Computed values

SiO2(101) (α-cristobalite, 4.9 NH2/nm²), reaction N-H* + SiH2(NEt2)2 → N-SiH2(NEt2)* + HNEt2 (first ligand exchange), calculated in a cell of 1.63 square nanometers; transition-state theory on r2SCAN+rVV10 (remark: this method missed its lab check on barriers; the surface is metastable, as it has a lower form); decadic logarithm of the unimolecular rate constant (s⁻¹) for reaction of the adsorbed complex at 100 °C -6.2; decadic logarithm of the unimolecular rate constant (s⁻¹) for reaction of the adsorbed complex at 200 °C -2.3; decadic logarithm of the unimolecular rate constant (s⁻¹) for reaction of the adsorbed complex at 300 °C 0.3; decadic logarithm of the unimolecular rate constant (s⁻¹) for reaction of the adsorbed complex at 400 °C 2.0